First-principles data

We ran PET-OMat-S (machine-learned potential) on TaP (Fm-3m) and found that its volume is 16.2 Å3/atom. We ran PBEsol+DMFT on Ni2FeTaO6 (R3) and found that its largest long-lived d-shell local moment in the paramagnetic state is 4.738 Bohr magnetons and its largest equal-time local magnetic moment of any d shell is 4.763 Bohr magnetons. We ran optB88-vdW on CaTlO$_{3}$ (#221) and found that its Poisson's ratio from the Hill-averaged bulk and shear moduli is 0.336, its longitudinal sound speed in the polycrystalline material is 4.717 km s⁻¹, its transverse acoustic velocity v$_{T}$ in polycrystalline form is 2.346 km s⁻¹ and its Debye temperature (elastic) is 314.3 K. We ran MACE-MPA-0 (machine-learned potential) on ErLuNi2Ga4 (Amm2) and found that its formation energy from the elements is -0.67 eV atom⁻¹. We ran r²SCAN on LuSeO$_{3}$F (#2) and found that its volume is 15.5 Å3/atom. We ran r²SCAN on silicon ditelluride (SiTe$_{2}$) (#14) and found that its volume is 34.2 Å3/atom. We ran SCAN+rVV10 on LaIn$_{2}$ (#191) (same cell size and shape as GdIn$_{2}$) and found that its computed energy band gap is 0.00 eV. When Ga$_{7}$P$_{2}$Bi$_{4}$Sb (#160) is calculated with PET-OMAD-S (machine-learned potential), the Voigt–Reuss–Hill shear modulus is 21.41 GPa, the E$_{VRH}$ is 55.94 GPa, the elastic stiffness c11 is 78.07 GPa, the elastic stiffness c12 is 33.69 GPa, the elastic stiffness c13 is 29.24 GPa and the elastic stiffness c33 is 93.53 GPa. When AlBSb2 (R3m) is calculated with r²SCAN, the mean density of states in a window of roughly ±0.2 eV centred on E$_{F}$ is 0.025 states/eV per atom, the Voigt–Reuss–Hill shear modulus is 44.40 GPa, the E$_{VRH}$ is 109.7 GPa, the elastic stiffness c11 is 126.8 GPa, the elastic stiffness c12 is 33.37 GPa and the elastic stiffness c13 is 34.45 GPa. We ran vdW-DF3-opt2 on K2SCl4I2 (I4/mmm) and found that its volume is 29.4 Å3/atom. We ran HSE06 on Pd$_{3}$AgCu$_{2}$Au$_{2}$ (#160) (same cell size and shape as Ni$_{3}$AgCu$_{2}$Au$_{2}$) and found that its mean density of states in a window of roughly ±0.2 eV centred on E$_{F}$ is 0.238 states/eV per atom. When aluminium nitride (AlN) (#225) (under uniaxial strain of +1.5% in the [001] direction) is calculated with PBEsol, the CBM effective mass is 0.39 m_e. When C5H5BrNO4Re (P-1) is calculated with rVV10, the longest center-to-vertex distance in the Br coordination polyhedron is 1.905 Å. When YRu$_{2}$Hg$_{3}$ (#191) is calculated with HSE06, the computed energy band gap is 0.00 eV. Measurements on unstrained AgInS2 (chalcopyrite, I-42d) find a density of 5 g/cm³ (X-ray). Measurements on unstrained AgInS2 (chalcopyrite, L.T., I-42d) find a = 5.828, c = 11.19 Å (298 K). When chalcopyrite silver indium disulfide (under uniaxial strain of -1% in the [110] direction) is calculated with HSE06, the lattice parameter a is 5.880 Å, the c is 11.44 Å, the volumetric mass density is 4.818 g/cc, the mean nearest-neighbor separation is 2.498 Å, the shortest center-to-vertex distance in the S coordination polyhedron is 2.474 Å and the longest center-to-vertex distance in the S coordination polyhedron is 2.575 Å. We ran PBEsol on RuCo$_{4}$Al$_{5}$ (#123) and found that its B$_{0}$ is 197 GPa. When Ta$_{6}$FeSb$_{2}$ (#189) is calculated with r2SCAN+rVV10, the mean density of states in a window of roughly ±0.2 eV centred on E$_{F}$ is 0.550 states/eV per atom. When Ca$_{3}$Mg$_{6}$Sb$_{2}$PAs$_{3}$ (#157) is calculated with TPSS (remark: doubtful: it includes the strain energy of another functional's geometry), the formation energy from the elements is -0.92 eV atom⁻¹. When Hf2SnS5Se (P3m1) (+3% biaxial strain in the (0001) plane) is calculated with r2SCAN+D3(BJ) (remark: doubtful: two programs disagree under rev-vdW-DF2), the strain energy E$_{s}$ is 20.19 meV atom⁻¹. We ran r²SCAN on Ge$_{13}$C (#119) and found that its computed energy band gap is 0.00 eV. When Fe5Co2Ni (R3m) (+3.6% biaxial strain in the (0001) plane) is calculated with HSEsol, the computed energy band gap is 0.00 eV. We ran PBEsol on PbHSeBr (#186) and found that its B$_{0}$ is 16 GPa. When Hf$_{2}$NbSnS$_{8}$ (#10) (under uniaxial strain of +2% in the [001] direction) is calculated with r2SCAN+D3(BJ), the longest center-to-vertex distance in the Nb coordination polyhedron is 2.495 Å and the mean transverse normal strain is -0.389 %. When Ru$_{3}$Al$_{4}$ (#166) is calculated with vdW-DF-C09 (remark: doubtful: it includes the strain energy of another functional's geometry), the formation energy from the elements is -0.42 eV atom⁻¹.